Simulation summary

At the LDA level, tetragonal AgAs$_{2}$Ga$_{3}$Se$_{2}$ [P-4m2, no. 115] (+2.4% (110) biaxial strain, out-of-plane dimension fixed) shows a total energy per atom referenced to zero strain of 11.92 meV per atom and an average in-plane stress (tensile positive) of 3.277 GPa. According to PBEsol, tetragonal AlCuGa$_{4}$Te$_{8}$ [P-42m, no. 111] has a Voigt–Reuss–Hill shear modulus of 20.95 GPa, a Young's modulus (Voigt–Reuss–Hill average) of 52.64 GPa, an elastic constant C$_{11}$ of 54.91 GPa, an elastic constant C$_{12}$ of 29.31 GPa and an elastic constant C$_{13}$ of 25.80 GPa. At the PBEsol level, triclinic CdMgSSe$_{2}$Zn [P1, no. 1] shows a largest normal-mode wavenumber at the simulation cell's Brillouin-zone center of 338.8 cm-1, a mixing energy relative to MgCdZnSe$_{3}$ and MgCdZnS$_{3}$ in the Cm structure of -0.029 meV per atom and a reciprocal of the direction-averaged inverse hole effective mass of 0.361 m_0. At the r²SCAN level, hexagonal Cu$_{6}$Ti$_{2}$W [P6/mmm, no. 191] shows an electron-phonon resistivity at 300 K of 18.7 micro-ohm cm.